Computed values

corundum (Al<sub>2</sub>O<sub>3</sub>), yttrium–zinc complex (Y<sub>Al</sub>–Zn<sub>Al</sub>), charge +2, spin 3/2, about C1 symmetry, nucleus: O with 3 Al at 1.90 to 1.96 Å, 2.81 Å from the atom with the most spin; DD-PBE0 on HSE06 geometries (remark: the ground state is unsure); Fermi contact hyperfine coupling a<sub>iso</sub> of ¹⁷O -19.4 MHz; ¹⁷O dipolar hyperfine coupling T (A∥ = a<sub>iso</sub> + 2T) -38.6 MHz; oxygen-17 quadrupole coupling constant (QCC) -11.8 MHz; atomic spin population (Voronoi partitioning) 0.727 electrons
monoclinic HfO2 in P21/c, Nb on Hf's site next to interstitial F, charge -1, spin 1/2, about C1 symmetry, nucleus: O with 3 Hf at 2.16 to 2.28 Å and 1 Nb at 2.18 Å, 2.18 Å from the atom with the most spin; DD-PBE0 on HSE06 geometries; Fermi contact hyperfine coupling a<sub>iso</sub> of ¹⁷O 0.67 MHz; ¹⁷O dipolar hyperfine coupling T (A∥ = a<sub>iso</sub> + 2T) -4.17 MHz; oxygen-17 quadrupole coupling constant (QCC) -0.97 MHz; atomic spin population (Voronoi partitioning) 0.036 electrons
monoclinic ZrO2 in P21/c, F on O's site next to Ga on Zr's site, charge -1, spin 1/2, on the O site with 3 Zr at a mean 2.09 Å, about C1 symmetry, nucleus: O with 3 Zr at 2.10 to 2.20 Å and 1 Ga at 2.27 Å, 2.27 Å from the atom with the most spin; PBEsol on HSE06 geometries (remark: this charge is never the stable one); Fermi contact hyperfine coupling a<sub>iso</sub> of ¹⁷O -70.7 MHz; ¹⁷O dipolar hyperfine coupling T (A∥ = a<sub>iso</sub> + 2T) -5.63 MHz; atomic spin population (Voronoi partitioning) 0.057 electrons
cubic O<sub>3</sub>Y<sub>2</sub>, chlorine substituting for oxygen (Cl<sub>O</sub>), charge -1, spin 1, about C1 symmetry, nucleus: O with 4 Y at 2.23 to 2.28 Å, 6.76 Å from the atom with the most spin; r2SCAN on HSE06 geometries (remark: in a test radical the isotropic part was over 25% off the all-electron value); Fermi contact hyperfine coupling a<sub>iso</sub> of ¹⁷O -9.25 MHz; ¹⁷O dipolar hyperfine coupling T (A∥ = a<sub>iso</sub> + 2T) -2.06 MHz
β-Ga2O3 in C2/m, Li on Ga's site next to interstitial H, charge +1, spin 1, on the Ga site with 4 O at a mean 1.84 Å, about Cs symmetry, nucleus: O with 1 Li at 1.88 Å and 2 Ga at 1.89 to 2.00 Å, with the most spin, mean of 2 alike; r2SCAN on HSE06 geometries (remark: in a test radical the isotropic part was over 25% off the all-electron value); Fermi contact hyperfine coupling a<sub>iso</sub> of ¹⁷O -51.2 MHz; ¹⁷O dipolar hyperfine coupling T (A∥ = a<sub>iso</sub> + 2T) -56.3 MHz
HfO<sub>4</sub>Zr in Pc, monoclinic, tungsten–oxygen complex (W<sub>Hf</sub>–O<sub>i</sub>), polar orthorhombic phase, Hf and Zr in alternate (001) planes, charge -2, spin 1, about C1 symmetry, nucleus: O with 1 W at 2.01 Å, 1 Zr at 2.11 Å and 1 Hf at 2.15 Å, 2.01 Å from the atom with the most spin; HSE06; Fermi contact hyperfine coupling a<sub>iso</sub> of ¹⁷O 2.01 MHz; ¹⁷O dipolar hyperfine coupling T (A∥ = a<sub>iso</sub> + 2T) -2.19 MHz; oxygen-17 quadrupole coupling constant (QCC) 3.11 MHz; EFG asymmetry parameter η 0.65; atomic spin population (Voronoi partitioning) 0.068 electrons; site-projected net spin of s character (PAW sphere) -0.001 electrons
alpha-quartz GeO<sub>2</sub>, hafnium–nitrogen complex (Hf<sub>Ge</sub>–N<sub>O</sub>), charge +1, spin 1, about C1 symmetry, nucleus: O with 1 Ge at 1.73 Å and 1 Hf at 1.92 Å, 2.82 Å from the atom with the most spin; DD-PBE0 on HSE06 geometries; Fermi contact hyperfine coupling a<sub>iso</sub> of ¹⁷O -4.63 MHz; ¹⁷O dipolar hyperfine coupling T (A∥ = a<sub>iso</sub> + 2T) -1.91 MHz; oxygen-17 quadrupole coupling constant (QCC) -4.92 MHz; atomic spin population (Voronoi partitioning) 0.021 electrons
bixbyite In<sub>2</sub>O<sub>3</sub> in Ia-3, cubic, carbon–fluorine complex (C<sub>O</sub>–F<sub>O</sub>), charge 0, spin 1/2, about C1 symmetry, nucleus: O with 4 In at 2.14 to 2.33 Å, 2.79 Å from the atom with the most spin; r2SCAN on HSE06 geometries (remark: this charge is never the stable one; in a test radical the isotropic part was over 25% off the all-electron value); Fermi contact hyperfine coupling a<sub>iso</sub> of ¹⁷O -45.4 MHz; ¹⁷O dipolar hyperfine coupling T (A∥ = a<sub>iso</sub> + 2T) -16.6 MHz